Computed values

Formula & System & Theory & Nearest surface Pt distance from adsorbate H [Å] \\
\hline
H adatom on the Si-terminated (011) facet of PtSi, with lattice parameters b < a < c and 5.1 H atoms per nm² preadsorbed & slab cell with a surface area of 1.58 nm² & rev-vdW-DF2 & 1.63 \\